Simulation summary

Formula	Space group	System	Method	Remark	Result
ZnO	-	(N_O + Li_i) complex, in its lowest form at each charge	r²SCAN	not checked against measurements	transition level above valence band (+1/0) 0.12 eV; pressure coefficient of the transition level's height above the valence band (+1/0) -5 meV/GPa; pressure coefficient of the transition level's depth below the conduction band (+1/0) 15 meV/GPa
amorphous InGaZnO_x (In/Ga/Zn molar ratio 5/1/6)	-	Zn atom (with a share of the trapped electrons; neighbours O at 1.93, 2.08 and 2.13 Å; nearest metal Zn at 2.46 Å; 1.64 Å from the defect) at an O vacancy with one H 2.7 Å away (charge -1; as H on metal; the missing O was bonded to 1 In and 3 Zn; the metals nearest to the vacant site are Zn at 1.6 Å, Zn at 1.8 Å, In at 2.0 Å, Zn at 2.2 Å and Zn at 3.1 Å)	LAK ΔSCF on r2SCAN geometries	not checked against measurements; a learned potential made the glass; it may ionize in a larger cell; metals trap two of the electrons, and in HSE06 such forms are almost never as stable as charge +1; without the cell's charged background, about 0.2 eV higher per unit of positive charge	core-level Zn 2p binding-energy shift (relative to its element's mean in the defect-free film) -0.28 eV
AlN	-	K_Al center, net spin 1 μB at charge +1 and 0 μB at charge 0	HISS	the spin is unsure; may be a broken-symmetry spin state	mass-weighted displacement ΔQ between the charge states (+1/0) 1.88 amu^½ Å; largest displacement of an atom between the charge states (+1/0) 0.19 Å
non-crystalline HfO2 layer over a non-crystalline InGa3Zn2O8 underlayer	-	O atom (bonded to 2 Ga at 1.87 to 1.89 Å and 1 Ti at 2.12 Å; bonded to the added Ti; 4.1 Å into the amorphous InGa3Zn2O8 from the interface) at Ti on Ga's site with added H (charge +2; 2.7 Å into the amorphous InGa3Zn2O8 from the interface) in a stack	PBEsol ΔSCF on HSE06 geometries	atoms' shifts narrowly missed their lab check; one small model of the interface; includes a wider rearrangement of the stack	core-level O 1s binding-energy shift (relative to the mean line inside the amorphous InGa3Zn2O8 without the defect) -0.21 eV; initial-state part of the O 1s shift (relative to the mean line inside the amorphous InGa3Zn2O8 without the defect) -0.24 eV; final-state (screening) part of the O 1s shift (relative to the mean line inside the amorphous InGa3Zn2O8 without the defect) 0.03 eV
Si	-	(Sn_Si + C_i) complex, net spin 1 μB at charge +1 and 0 μB at charge 0	r2SCAN + one-dimensional multiphonon theory with HSE06 coupling	from an extrapolated curve; other routes probably dominate; such values missed their lab check badly, and real capture can be far faster	direct multiphonon capture cross-section at 300 K (electron capture at charge +1) 7.1e-22 cm²; direct multiphonon capture cross-section at 300 K (hole capture at charge 0) 8.8e-15 cm²
near-interface Si dangling bond backed by three C, SiO2 on 4H-SiC(11-20)	-	0.8 Å into the 4H-SiC from interface 1, total charge +1, reaction: Si-H + H on an anion → bare Si + H2	r2SCAN + harmonic transition-state theory	one path at one site in one model; the H2 is bound to the site; only H's modes are counted; no tunnelling; the same calculation in HSE06 missed its lab check	kinetic isotope effect on the forward rate, hydrogen over deuterium (at 125 °C) 3.6; kinetic isotope effect on the forward rate, hydrogen over deuterium (at 400 °C) 2.1
α-quartz SiO2	-	Te_O center, charge +1, spin 1/2, about C1 symmetry, nucleus: O with 2 Si at 1.63 Å, 3.11 Å from the atom with the most spin	r2SCAN on HSE06 geometries	in a test radical the isotropic part was over 25% off the all-electron value	isotropic ¹⁷O hyperfine coupling a -32.5 MHz; axial ¹⁷O hyperfine coupling b (A∥ = a + 2b) -6.03 MHz
Co(EtCp)2 adsorbed on Si-terminated CoSi2(111) precovered with 8.1 H per nm²	-	1.49 nm² cell	RPBE//rev-vdW-DF2	the same calculation in rev-vdW-DF2 missed its lab check on clean surfaces; includes a transfer of charge that depends on the cell, and is probably overstated; the layer has a lower arrangement that the search missed; it binds differently on the clean surface	change in adsorption energy from the clean surface (positive if weaker) 0.57 eV
Ga-Zn-O in the amorphous phase (Ga:Zn at. ratio 1:1)	-	O atom (bonded to 2 Ga and 1 Zn; to 2 Ga and 2 Zn without the defect; 2.29 Å from the defect) at an O vacancy (charge +2; the missing O was bonded to 2 Ga and 2 Zn; nearest metals Ga at 2.2 Å, Zn at 2.4 Å, Zn at 2.5 Å, Ga at 2.6 Å and Ga at 3.2 Å)	LAK on r2SCAN geometries	such values missed their lab check; a learned potential made the glass	quadrupole coupling C_Q of ¹⁷O 4.87 MHz
in-layer B interstitial in free-standing InSe monolayer	-	-	dielectric-dependent range-separated hybrid r2SCAN	the defect holds the carrier little better than the perfect sheet does; such values missed their lab check	transition level above valence band (+2/+1) 0.02 eV; transition level below conduction band (+2/+1) 3.16 eV; transition level relative to the vacuum level (+2/+1) -6.93 eV
Al_Sn in free-standing puckered monolayer SnSe	-	-	r2SCAN+rVV10 + SOC	the same atoms are lower as another defect; such values missed their lab check	transition level above valence band (0/-1) 1.03 eV; transition level below conduction band (0/-1) 0.27 eV; transition level relative to the vacuum level (0/-1) -3.61 eV
bare Ge(100) in the p(2×2) buckled-dimer reconstruction	-	C atom (bonded to 3 H and C; one of 2 alike) of intact adsorbed acetylacetone (enol), coverage 0.78 per nm²	HSE06 ΔSCF on r2SCAN+rVV10 geometries	not checked against measurements	core-level C 1s binding-energy shift (relative to C bonded to 3 H and C in gaseous Hacac, a mean over 2 such atoms) -1.63 eV
GaSb	F-43m	under a constant hydrostatic tension of 2 GPa, in shear on (111) along [11-2], other stresses relaxed, stress and strain counted from the hydrostatic state	r²SCAN	-	strain normal to the plane (at 1.4% shear strain) 0.0 %; strain normal to the plane (at 3.5% shear strain) 0.0 %; strain normal to the plane (at 7% shear strain) 0.1 %; strain normal to the plane (at 10.5% shear strain) 0.2 %; strain normal to the plane (at 14% shear strain) 0.3 %; strain normal to the plane (at 17.5% shear strain) 0.4 %
clean In0.5Ga0.5As(110) surface	-	recoil ejection of In from the surface, kick 25° from the outward normal at a random open azimuth to the In atom, which has 3 In-As bonds to the surface and lies 0.71 Å below the highest atom, 1.46 nm² cell at 0 K, one trajectory after a recoil of 6.46 eV	r2SCAN molecular dynamics	-	rise of the In (at 19.12 fs) 0.56 Å; rise of the In (at 37.14 fs) 1.04 Å; rise of the In (at 57.15 fs) 1.52 Å; rise of the In (at 82.14 fs) 2.08 Å; rise of the In (at 104.88 fs) 2.55 Å; rise of the In (at 129.34 fs) 3.02 Å
Ga-Zn-O in the amorphous phase (Ga:Zn at. ratio 5:1)	-	O atom (of a hydroxyl; neighbours Ga at 1.89 Å (which has 4 O), Ga at 1.89 Å (4 O); H at 0.973 Å; 0.97 Å from the defect) at interstitial H (charge +1; as a hydroxyl; nearest metals Ga at 2.4 Å, Ga at 2.4 Å, Ga at 2.8 Å, Ga at 3.0 Å and Ga at 3.1 Å)	r2SCAN ΔSCF	a learned potential made the glass; without the cell's charged background, about 0.2 eV higher per unit of positive charge	core-level O 1s binding-energy shift (relative to its element's mean in the defect-free film) 1.99 eV
solution-phase reaction S(O)2(OH)(OOH) + Ge(OH)3(SiH3) → H2SO4 + Ge(OH)3(OSiH3) (solvent: water)	-	undissociated molecules at 1 mol/L in pure water, no explicit solvent	DLPNO-CCSD(T)/CBS//B3LYP-D4 plus ωB97M-V/SMD solvation	checked against only a few measurements	Gibbs energy of reaction at 25 °C -474.2 kJ/mol